| formula | system | method | remark | result |
|---|---|---|---|---|
| gaseous Ta(NH2)5 | name: pentaamidotantalum | CCSD(T)//ωB97X-D3(BJ) | not checked against measurements | vertical ionization energy 8.41 eV; adiabatic ionization energy 7.68 eV; adiabatic electron affinity 0.06 eV; anion vertical detachment energy 0.52 eV |
| gaseous WOCl4(py) | name: tetrachlorooxo(pyridine)tungsten | B2GP-PLYP-D3(BJ)//ωB97X-D3(BJ) | not checked against measurements | vertical ionization energy 10.30 eV; adiabatic ionization energy 9.32 eV; vertical electron affinity 2.77 eV; adiabatic electron affinity 3.05 eV; anion vertical detachment energy 3.21 eV |
| gaseous SbH2(NEt2) | name: (diethylamido)dihydridoantimony | ωB97M-V//ωB97X-D3(BJ) | not checked against measurements | vertical ionization energy 8.02 eV |
| gaseous Pt(CO)3(NMe3) | name: tricarbonyl(trimethylamine)platinum | B2GP-PLYP-D3(BJ)//ωB97X-D3(BJ) | not checked against measurements | vertical ionization energy 8.06 eV; adiabatic ionization energy 7.42 eV; adiabatic electron affinity (the anion is in loosely held pieces) 0.99 eV; anion vertical detachment energy (the anion is in loosely held pieces) 1.47 eV |